Formula; Case; Theory; Remark; Result
hydroxylated bixbyite Y2O3(111), with 3.1 bridging OH per nm²; reaction O-H* + Ti(NMe2)4 → O-Ti(NMe2)3* + HNMe2 (first ligand exchange), 1.94 nm² cell; r2SCAN+rVV10; -; "TS distance between the H and N atoms that become bonded 1.33 Å; TS distance between the Ti and O atoms that become bonded 1.97 Å; R(O-H) in the transition-state geometry, bond broken 1.17 Å; R(Ti-N) in the transition-state geometry, bond broken 2.17 Å; lower bound on the imaginary mode frequency at the first-order saddle point 989 1/cm"
amorphous InGaZnO4 with 6.9 OH per nm²; reaction O-H* + Sn(iPr)(NMe2)3 → O-Sn(iPr)(NMe2)2* + HNMe2 (first ligand exchange), 1.16 nm² cell; r2SCAN+rVV10; one patch of a glass that a learned potential made; "saddle-point distance R(H···N) of the bond formed in the reaction 1.38 Å; saddle-point distance R(Sn···O) of the bond formed in the reaction 2.22 Å; saddle-point distance R(O···H) of the bond broken in the reaction 1.13 Å; saddle-point distance R(Sn···N) of the bond broken in the reaction 2.22 Å; saddle-point imaginary-mode frequency (lower bound) 546 1/cm"
β-Si3N4(0001) with 6.0 NH2 and 6.0 NH per nm²; "reaction N-AlEt2* + NH3 + NH3 → N-AlEt(NH2)* + C2H6 + NH3 (co-reactant's ligand exchange; following N-H* + AlEt3 → N-AlEt2* + C2H6; the grafted Al is bonded to one N and two NH2 of the surface), 1.50 nm² cell"; r2SCAN+rVV10; -; "saddle-point distance R(H···N) of the bond formed in the reaction 1.04 Å; saddle-point distance R(H···C) of the bond formed in the reaction 1.45 Å; saddle-point distance R(Al···N) of the bond formed in the reaction 1.87 Å; transition-state N-H bond length, shorter of the two bonds broken 1.29 Å; transition-state N-H bond length, longer of the two bonds broken 1.91 Å; saddle-point distance R(Al···C) of the bond broken in the reaction 2.17 Å"
bare AlN(10-10); reaction H2 → H* + H* (dissociative adsorption), 0.93 nm² cell; r2SCAN+rVV10; -; "TS distance between the H and N atoms that become bonded 1.73 Å; TS distance between the H and Al atoms that become bonded 1.90 Å; d(H–H) at the TS (bond cleaved) 0.84 Å; lower bound on the imaginary mode frequency at the first-order saddle point 301 1/cm"